MgZn3Te4 in No. 38, biaxially strained by +0.75% in the (001) plane by r2SCAN meta-GGA -> average volume per atom 30.0 Å^3/atom
rutile GeO2 in No. 136, +1.5% [110] uniaxial strain by DFT (PBE) -> lowest zone-center optical phonon frequency (negative if imaginary) 154.4 cm⁻¹
Cu2InGaO4 in No. 10 by LDA+U -> electron band mass 0.40 m₀
W3S4Se2, two-dimensional (2D) nanosheet by DFT (PBE) (remark: doubtful) -> electron band mass 0.34 m₀
W2SSe3 in No. 156 by PBE+D3(BJ) -> average volume per atom 19.2 Å^3/atom
Y2ScInN4 in No. 10, biaxially strained by -1% in the (010) plane by DFT (PBEsol) -> average volume per atom 12.9 Å^3/atom
Ba2SrTi3O9 in P4mm, -2.4% biaxial strain in the (001) plane by HSE06 hybrid DFT -> calculated bandgap energy 3.32 eV
InGa2AlP4 in No. 38, (100) plane strained biaxially by -3%, remaining dimensions unchanged by DFT (PBEsol) -> strain energy 25.28 meV/atom, average in-plane stress (tensile positive) -6.565 GPa
NbSSe in No. 187 by PBE+D3(BJ) -> formation enthalpy -1.00 eV/atom
Pt3CoB4 in No. 6 by DFT (PBEsol) -> average Pt-site bond length (7 nearest neighbors) 2.388 angstrom
GeTiO4 in No. 164, uniaxial [11-20] strain of +2.25%, laterally clamped by rigid-ion Morse (force field) -> strain energy 4.990 meV/atom, uniaxial stress (tension positive) 3.177 GPa
Y2InGaSe6 in No. 187, at a pressure of 4 GPa by PET-OMat-S (machine-learned potential) -> average volume per atom 26.4 Å^3/atom
TbMn2OsSi4 in No. 63 by DFT (PBE) -> a-axis lattice constant 3.813 angstrom, b-axis lattice constant 11.54 angstrom, lattice constant c 10.47 angstrom
wurtzite SiGe in No. 186 by HSE06 hybrid DFT -> calculated bandgap energy 1.04 eV; vs observed: Si0.5Ge0.5 (alloy, amorphous): optical gap 1.45 eV (film, hydrogenated a-Si,Ge:H, about 50 at.% Ge, glow discharge, Tauc plot)
SnSiO4 in No. 65, -1.6% [100] uniaxial strain by PBE+D3 -> strain energy 3.131 meV/atom, uniaxial stress (tension positive) -6.111 GPa
SnGe in F-43m, at 3 GPa by GFN1-xTB (tight binding) -> average volume per atom 27.1 Å^3/atom
WMoSe4 in No. 164 by GFN1-xTB (tight binding) -> average volume per atom 19.3 Å^3/atom
Zn2GeSiN4 in No. 7, biaxially strained by +2.25% in the (001) plane by DFT (PBEsol) -> average volume per atom 11.1 Å^3/atom
YScGaN3 in No. 156 by DFT-LDA -> formation enthalpy -1.51 eV/atom
CrTiZrN3 in No. 44 by DFT (PBE) -> average volume per atom 10.3 Å^3/atom
BeBrCl in Ima2, +1% uniaxial strain along [001] by r²SCAN+D3(BJ) (remark: doubtful) -> hole conductivity effective mass (directional harmonic mean) 3.330 m₀
ZrPtGe2 in No. 31, applied [010]–[100] shear of +3% by SCAN -> calculated bandgap energy 0.00 eV
Li2PNO2 in No. 36, biaxially strained by +1% in the (010) plane by HSE06@PBE -> calculated bandgap energy 7.34 eV
HgMnSi in F-43m, on the lattice of AuMnSi by r2SCAN meta-GGA (remark: without LO-TO splitting) -> top zone-centre optical mode 252 cm⁻¹